Calculations on the reaction H2* + Cl* → HCl* + H* on Si-terminated MnP-type RhSi(011) (axes b < a < c) precovered with 8.8 Cl per nm² (1.58 nm² cell) with optB88-vdW//rev-vdW-DF2 (remark: the same calculation in rev-vdW-DF2 missed its lab check on clean surfaces' barriers) yield an ETS − EIS, with the reactants adsorbed separately as the initial state of 0.71 eV and an activation energy of the reverse reaction from the separately adsorbed products of 0.66 eV.

Calculations on the reaction MoO2Br2* + H* → MoO2Br* + HBr* on Si-terminated Mo5Si3(110) with optB88-vdW//rev-vdW-DF2 (remark: the same calculation in rev-vdW-DF2 missed its lab check; a much lower path may exist) yield an ETS − EIS, with the reactants adsorbed separately as the initial state of 1.97 eV.

With RPBE//rev-vdW-DF2, we obtain for the step in which adsorbed CHCHCCHO and adsorbed O react to give adsorbed CHCHCCO and adsorbed OH on Ir(100) an ETS − EIS, with the reactants adsorbed separately as the initial state of 1.17 eV.

With r2SCAN+rVV10//rev-vdW-DF2, we obtain for the reaction Mo(CH2CHCH2)Cp(CO)2* + H* → MoCp(CO)2* + CH3CHCH2* on Mo(321) precovered with 10.8 H per nm² (surface cell area 1.67 nm²) (remark: the same calculation in rev-vdW-DF2 missed its lab check on clean surfaces' barriers; an adsorbate's ring lies on the surface, and has nearly left its metal; the barrier may be too low, as DFT didn't follow the whole path) an ETS − EIS, with the reactants adsorbed separately as the initial state of 1.05 eV.